| Crystal | Space group | Method | Result |
|---|---|---|---|
| orthorhombic MgRuPtSn | No. 47 | r²SCAN | stiffness matrix element C44 92.8 GPa; stiffness matrix element C55 84.9 GPa; stiffness matrix element C66 102 GPa |
| C10H10N4O2 | C2/c | r2SCAN+rVV10 | volume 8.8 Å^3/atom |
| monoclinic TiCr | No. 11 | r²SCAN | largest sphere-integrated spin magnetisation 2.48 Bohr magnetons |
| orthorhombic MgZn2In | No. 38 | r²SCAN | Zn 3d orbital occupancy per atom 10; mean energy of the filled zinc 3d states measured from the Fermi level -7.84 eV; In 5s orbital occupancy per atom 1.6; mean energy of the filled indium 5s states measured from the Fermi level -5.60 eV; In 5p orbital occupancy per atom 3.1; mean energy of the filled indium 5p states measured from the Fermi level -3.44 eV |
| trigonal ordered K0.5Na1.5SeO3 | No. 147 | r²SCAN | average Bader volume per K atom 19.0 Å^3; average Bader volume per Na atom 8.7 Å^3; average Bader volume per Se atom 18.4 Å^3; average Bader volume per O atom 17.7 Å^3 |
| tetragonal Sr8Rh3IrO16 | No. 82 | HSE06 | theoretical direct band gap 0.38 eV |
| cubic Mn3B7O13Br boracite | - | r2SCAN+U | average Mn Bader charge 1.56 e; average B Bader charge 2.43 e; average O Bader charge -1.61 e; average Br Bader charge -0.75 e |
| orthorhombic Hf3Ir5 | No. 65 | r²SCAN | volume 16.4 Å^3/atom |
| monoclinic LaBi3Te6 | No. 11 | r2SCAN+rVV10 shifted to the HSE06 gap | refractive index along the b axis at 589 nm 5.49; refractive index at 34° from [001] at a wavelength of 589 nm 5.38; 589 nm refractive index along an indicatrix axis inclined at 14° to a 5.94 |
| InV2O6 | P-1 | r2SCAN+U | average Bader volume per In atom 11.9 Å^3; average Bader volume per V atom 6.7 Å^3; average Bader volume per O atom 13.0 Å^3 |
| monoclinic C4H9Li2MoNO9 | No. 12 | r2SCAN+U+rVV10 shifted to the HSE06 gap | long-wavelength index of refraction 1.74; optical dielectric constant 3.01; n(589 nm) 1.76; static electronic birefringence 0.083; birefringence at a wavelength of 589 nm 0.092; reciprocal dispersive power 35 |
| TlCaSCl | R3m | r2SCAN+rVV10 shifted to the HSE06 gap | long-wavelength index of refraction 2.19; optical dielectric constant 4.78; n(589 nm) 2.30; static electronic birefringence 0.001; birefringence at a wavelength of 589 nm 0.011; reciprocal dispersive power 15 |